First-principles data

Compound & Case & Method & Remark & Result \\
\hline
single Cu adatom on a 1-ML pseudomorphic Pd overlayer on W(110) & - & PBEsol & the same calculation in r2SCAN+rVV10 missed its lab check on metal adatoms; the added element's arrangement is assumed & Ead, free-atom reference (negative for exothermic adsorption) -3.167 eV \\
gaseous NiHF & - & ωB97M-V//PBE0-D3(BJ) & - & ground-state 2S+1 3 \\
PCl3 on Si(100)-(2×1) bearing an OH–H pair on every dimer in the same-side (non-alternating) arrangement along the row & coverage 0.85 per nm², reacted: split into PCl2 (on Si) and Cl (on Si), 1 P-Cl bond opened & r²SCAN+rVV10 & not checked against measurements; other products may be lower & adsorption energy of the reacted state relative to the gas-phase molecule (negative if exothermic) -1.16 eV \\
a-InGaZnO4 cooled at a rate of 3 × 10¹² K/s & Ga atom (bonded to 4 O; 2.46 Å from the defect) at interstitial H (charge -1; as H on metal; nearest metals Zn at 1.5 Å, Ga at 2.5 Å, Ga at 2.7 Å, In at 2.9 Å and Ga at 3.0 Å) & r2SCAN & such values missed their lab check; a learned potential made the glass; usually not the lowest form at this charge; includes a lasting rearrangement of the glass; the sign means little, as η is near 1 & ⁷¹Ga quadrupolar coupling constant C_Q 29.4 MHz; asymmetry parameter η of the electric field gradient tensor 0.94 \\
amorphous multicomponent oxide with In, Ga and Zn cations in a mole ratio of 3:2:1 & 24 Ga atoms, defect-free, quenched sample 1 & HSE06 on r²SCAN geometries & such values missed their lab check; a learned potential made the glass & overall mean magnitude of the ⁷¹Ga NMR quadrupolar coupling C_Q 17.5 MHz; mean absolute ⁷¹Ga C_Q of the 16 GaO4 sites 18.9 MHz; mean absolute ⁷¹Ga C_Q of the 8 GaO5 sites 14.9 MHz \\
an isolated pair of neutral As and Bi atoms & lowest electronic state found, relative to the separate atoms & scalar-relativistic Hartree-Fock & not checked against measurements & interaction energy ΔE_int at 0.35 Å 9439.2 eV; interaction energy ΔE_int at 0.4 Å 6532.0 eV; interaction energy ΔE_int at 0.45 Å 4619.3 eV; interaction energy ΔE_int at 0.5 Å 3295.0 eV; interaction energy ΔE_int at 0.6 Å 1769.6 eV; interaction energy ΔE_int at 0.7 Å 1030.2 eV \\
a-SiO2 with a surface OH coverage of 4.1 per nm² & reaction O-H* + MoO2Br2 → O-MoOBr2(OH)*, 1.45 nm² cell, gas at 10 Pa & transition-state theory on r²SCAN+rVV10 & this method missed its lab check on sticking probabilities; one patch of a glass that a learned potential made; the product can fall back, so it assumes a further step that takes 1 s; the slab has a lower form; with estimated vibrations & log10(net TOF / s⁻¹) at 150 °C, without competing reactions -9.4; log10(net TOF / s⁻¹) at 250 °C, without competing reactions -10.4; log10(net TOF / s⁻¹) at 350 °C, without competing reactions -11.0; log10(net TOF / s⁻¹) at 450 °C, without competing reactions -11.5 \\
gas-phase dissociative ionization e⁻ + GaH2(NEt2) → GaH2⁺ + NEt2 + 2 e⁻ & - & CCSD(T)//ωB97X-D3(BJ) & not checked against measurements & reaction threshold energy from thermochemistry at 0 K 10.54 eV \\
amorphous multicomponent oxide with In, Ga and Zn cations in a mole ratio of 1:1:2 & In atom (bonded to 5 O; 3.24 Å from the defect) at interstitial H (charge +1; as a hydroxyl; nearest metals In at 2.5 Å, Zn at 2.5 Å, Zn at 2.5 Å, Ga at 2.9 Å and In at 3.2 Å) & LAK on r²SCAN geometries & such values missed their lab check, which had only other elements; a learned potential made the glass & C_Q(¹¹⁵In) -179 MHz \\
polar orthorhombic HfO2 (space group 29) with cation-site Ba at 6.25% and compensating O vacancies on 3.12% of the O sublattice & stress-free, one quasi-random Hf30Ba2O62 cell, single domain, axis 1 the long one and 3 along the polarization as counted from fluorite & PBEsol & not checked against measurements & second-order elastic constant C11 343 GPa; second-order elastic constant C22 324 GPa; second-order elastic constant C33 336 GPa; second-order elastic constant C23 107 GPa; second-order elastic constant C13 103 GPa; second-order elastic constant C12 126 GPa \\
amorphous Si3N4 with 4.3×10¹⁴ cm⁻² NH2 and 4.3×10¹⁴ cm⁻² NH & reaction N-[C2H6ClSi]* + MoCl5 → N-MoCl4* + [C2H6ClSi]Cl at a full inhibitor layer of dichlorodimethylsilane (bound by SiMe2Cl2 + H* → SiC2H6Cl* + HCl; 2.6 per nm²), less one molecule per cell,, 1.16 nm² cell, gas at 10 Pa & transition-state theory on rev-vdW-DF2//r²SCAN+rVV10 & not checked against measurements; a structure isn't fully relaxed; from a constrained structure, not a true saddle; its edge-sharing tetrahedra may be unusually reactive; one patch of a glass that a learned potential made; the final products' energy is unknown; the slab has a lower form; with estimated vibrations & log10(net TOF / s⁻¹) at 250 °C, without competing reactions -33.0; log10(net TOF / s⁻¹) at 400 °C, without competing reactions -26.1; log10(net TOF / s⁻¹) at 550 °C, without competing reactions -21.7 \\
the gas-phase ion-pair formation e⁻ + SiClBr2 → SiBr2⁺ + Cl⁻ + e⁻ & - & PBE0-D3(BJ)//ωB97X-D3(BJ) & not checked against measurements & reaction threshold energy from thermochemistry at 0 K 8.59 eV \\
adsorbed SiN(CH3)2 on the Si-terminated (011) facet of PtSi (axes chosen so that b < a < c) & - & rev-vdW-DF2 & this method missed its lab check & formation energy ΔEf with respect to gaseous CH4, NH3, SiH4 and H2 0.58 eV \\
surface reaction CH3I_ads → CH3_ads + I_ads on single-crystal Rh(111) & - & harmonic transition-state theory on rev-vdW-DF2 & this method missed its lab check on barriers & log10 kf(200 °C) in s⁻¹ 8.7; log10 kf(300 °C) in s⁻¹ 9.3; log10 kf(400 °C) in s⁻¹ 9.8; log10 of the site-normalized backward rate constant in s⁻¹ at unit coverages, 300 °C -2.5; log10 of the reaction probability per gas-surface collision at 300 °C 0.0 \\
amorphous In-Ga-Zn oxide (In:Ga:Zn = 2:3:1) & O atom (bonded to 2 In, 1 Ga and 1 Zn; 3.09 Å from the defect) at an O vacancy (charge +2; the missing O was bonded to 1 In, 1 Ga and 1 Zn; nearest metals In at 2.8 Å, Zn at 2.9 Å, Ga at 3.1 Å, In at 3.3 Å and Ga at 3.5 Å) & HSE06 on r²SCAN geometries & such values missed their lab check; a learned potential made the glass; includes a lasting rearrangement of the glass & ¹⁷O NMR quadrupolar coupling parameter C_Q -1.96 MHz \\
tetragonal (P42/nmc) Hf0.5Zr0.5O2 with Ge on 6.25% of the cation sites & clamped to the polar phase's (001) plane at +2% biaxial strain, in its own lowest orientation, one quasi-random Hf15Zr15Ge2O64 cell & r²SCAN+rVV10 & this method missed its lab check; the tetragonal cell is distorted, and is tetragonal only on average & εr^S (static, mean) 22.8; static εzz at fixed strain, z along the film normal and the fourfold axis normal to z 26.1; minimum principal static dielectric constant (clamped, constant strain) 17.6; intermediate principal static dielectric constant at constant strain 24.7; maximum principal value of the clamped static dielectric tensor (constant strain) 26.1 \\